Calculations on a two-dimensional (2D) nanosheet of In6TeSe3S2 with PBEsol (remark: doubtful: it includes the strain energy of another functional's geometry) yield an enthalpy of mixing from the two-dimensional end members In3Se2S and In3Te2S of the same structure type of -1.635 meV/atom. Calculations on a two-dimensional (2D) nanosheet of In3TeSeS with r2SCAN+D4 (remark: doubtful: it includes the strain energy of another functional's geometry) yield an enthalpy of mixing from the two-dimensional end members In3Se2S and In3Te2S of the same structure type of -2.298 meV/atom.